{"compound": "hexagonal MgPtAl", "space_group": "P63/mmc, hexagonal", "method": "DFT (PBEsol)", "calculated band gap [eV]": 0.00}